First-principles data

Within r2SCAN meta-GGA, Mo replacing Si at the (011) twin boundary in C54-phase TiSi2 (Si site, 1.1 Å from GB plane, Γ = 1/(1.13 nm²), axes a < b < c) (remark: not checked against measurements) is found to have an E_seg relative to a substitutional site in bulk TiSi2 (negative if bound) of -0.36 eV.